Simulation summary

HfZrMoIr in F-43m by r2SCAN+SOC -> density of states within about 0.2 eV of the Fermi level 0.805 states/eV per atom, mean Fermi velocity 3.967 10⁵ m/s
Sc2ZrZn, (110)-oriented slab, approximately 9 Å thick, indexed in the ordered unit cell, with Al on the outermost Sc sites by r2SCAN (remark: doubtful) -> density of states within about 0.2 eV of the Fermi level 0.581 states/eV per atom
RuRh4Al5 in P4/mmm by BEEF-vdW -> density of states within about 0.2 eV of the Fermi level 0.230 states/eV per atom
ScCuIn in P63/mmc, (11-20) surface, 4.5 Å film by LDA -> density of states within about 0.2 eV of the Fermi level 1.216 states/eV per atom
ZrOsAs(10-10) in P-62m, 11.3 Å thick film by PBEsol -> density of states within about 0.2 eV of the Fermi level 0.572 states/eV per atom
Sc6Sn2Si(10-10) in P-62m, 19.9 Å thick film by r2SCAN -> density of states within about 0.2 eV of the Fermi level 1.274 states/eV per atom
dimolybdenum carbide(11-20) in R-3m, 10.4 Å thick film by LDA -> density of states within about 0.2 eV of the Fermi level 0.891 states/eV per atom
Y3AuAl3Ge2 in P-62m by HSE06 -> density of states within about 0.2 eV of the Fermi level 0.403 states/eV per atom
YScPt2(110) in Fm-3m, 4.8 Å thick film by optB88-vdW (remark: doubtful) -> density of states within about 0.2 eV of the Fermi level 0.774 states/eV per atom
AgAuS2(010) in C2/m, 7.2 Å thick film by r2SCAN+SOC -> density of states within about 0.2 eV of the Fermi level 0.465 states/eV per atom
Ta2AuAl, (110) film, about 8 Å thick, with Sn for the outermost Al by r2SCAN -> density of states within about 0.2 eV of the Fermi level 0.527 states/eV per atom
TiPtAuCu in I-4m2 by r2SCAN (remark: doubtful: the average over energy may be far from the value at the Fermi level itself, and can even change the other way) -> density of states within about 0.2 eV of the Fermi level 0.702 states/eV per atom
CrIr2Rh in I4/mmm by r2SCAN -> density of states within about 0.2 eV of the Fermi level 0.887 states/eV per atom, mean Fermi velocity 4.757 10⁵ m/s, spin polarisation near the Fermi level 11.96 %, largest spin moment on one atom 2.119 μB
FeCoNi3(11-20) in R3m, 6.1 Å thick film by LDA -> density of states within about 0.2 eV of the Fermi level 1.200 states/eV per atom, spin polarisation near the Fermi level -72.35 %, largest spin moment on one atom 3.025 μB
Y5GaAl4(110) in P4/mmm, 10.1 Å thick film by PBEsol -> density of states within about 0.2 eV of the Fermi level 0.600 states/eV per atom
Pd7InGe2 in I4/mmm by r2SCAN -> density of states within about 0.2 eV of the Fermi level 0.288 states/eV per atom
PtNi8(100) in I4/mmm, 15.0 Å thick film by HSEsol (remark: doubtful: the cells may be in different spin or electronic states, so their differences needn't come from the stated change) -> density of states within about 0.2 eV of the Fermi level 0.213 states/eV per atom, spin polarisation near the Fermi level -6.45 %, largest spin moment on one atom 1.129 μB
TmNiSb in F-43m by PBEsol -> density of states within about 0.2 eV of the Fermi level 3.168 states/eV per atom, mean Fermi velocity 0.611 10⁵ m/s, spin polarisation near the Fermi level -89.32 %, largest spin moment on one atom 1.510 μB
Hf2Mo2C3 in C2/m by PBEsol -> density of states within about 0.2 eV of the Fermi level 0.412 states/eV per atom, shear modulus (Hill average) 136.8 GPa, Young's modulus (Hill average) 342.0 GPa, Poisson's ratio (Hill average) 0.250, longitudinal speed of sound in a polycrystal 6.074 km/s, transverse speed of sound in a polycrystal 3.506 km/s
Pt3Cu(11-20) in R-3m, 8.2 Å thick film by r2SCAN -> density of states within about 0.2 eV of the Fermi level 1.457 states/eV per atom
Y2Sc4Sn3O2(101) in I4/mmm, 12.8 Å thick film by PBEsol -> density of states within about 0.2 eV of the Fermi level 0.638 states/eV per atom
CaHf2Ir2 in I4/mmm, (100) surface, 6.6 Å film by optB86b-vdW -> density of states within about 0.2 eV of the Fermi level 0.824 states/eV per atom
TaMo3(101) in P4/nmm, 9.2 Å thick film by SCAN+rVV10 -> density of states within about 0.2 eV of the Fermi level 0.764 states/eV per atom
Ti3Ag in P4/nmm by PBEsol -> density of states within about 0.2 eV of the Fermi level 1.127 states/eV per atom